{"formula": "OH-terminated α-cristobalite SiO2(101) with 4.9 single Si-OH groups per nm²", "case": "band of the twist of CH2 bonded to two C (the higher in wavenumber of 2 such; one mode per cell) at the reacting site after the step O-H* + SiMe3(NC4H8) → O-SiMe2(NC4H8)* + CH4, 1.6 nm² per periodic cell", "xc": "rev-vdW-DF2", "remark": "not checked against measurements; the product may have lower forms", "infrared intensity (per cell, field normal to the surface) [km/mol]": 0.3}
{"formula": "otherwise H-covered Si(110)", "case": "band of the Si-H stretch of SiH bonded to three Si (one mode per cell) beside the reacting site before the step SnH4(g) → SnH3* + H* (at two bonded surface atoms (bare Si and bare Si)), 1.3 nm² cell", "xc": "PBEsol", "remark": "not checked against measurements", "infrared intensity (per cell, field normal to the surface) [km/mol]": 7.9}
{"formula": "OH-terminated α-Al2O3(0001) with 15.3 bridging OH nm⁻²", "case": "band of the O-H stretch of hydrogen-bonded OH bonded to two Al (one mode per cell) at the reacting site before the step O-H* + Si(nPr)Cl3 → O-Si(nPr)Cl2* + HCl, 1.4 nm² per periodic cell", "xc": "PBEsol", "remark": "not checked against measurements", "infrared intensity (per cell, field normal to the surface) [km/mol]": 0.2}
{"formula": "(0001) face of beta-Si3N4 carrying 6.0 NH2 sites and 6.0 NH sites per nm²", "case": "band of the bend of NH bonded to two Si (the lower in wavenumber of 2 such; one mode per cell) at the reacting site before the step N-H* + N-Hf(NH2)3* → (N)2Hf(NH2)2* + NH3 (earlier: HfCl4 binds at N-H and loses Cl as HCl, then NH3 replaces the grafted group's Cl with NH2, releasing HCl (three times)), 1.5 nm² per periodic cell", "xc": "PBEsol", "remark": "not checked against measurements; rough, from few k-points", "infrared intensity (per cell, summed over both in-plane directions) [km/mol]": 390}
{"formula": "a-InGaZnO4 surface at a coverage of 6.9 OH/nm²", "case": "band of the bend of OH bonded to two Ga (one mode per cell) at the reacting site after the step O-GaMe2* + H2O → O-GaMe(OH)* + CH4 (earlier: GaMe3 binds at O-H and loses Me as CH4), 1.2 nm² per periodic cell", "xc": "PBEsol", "remark": "not checked against measurements; one small patch, and a learned potential made the glass; the product may have lower forms; rough, from few k-points", "infrared intensity (per cell, summed over both in-plane directions) [km/mol]": 51}